## NpSi (Cmcm)
r²SCAN results
mean net atomic charge of Np from Bader analysis: 1.10 e
mean net atomic charge of Si from Bader analysis: -1.10 e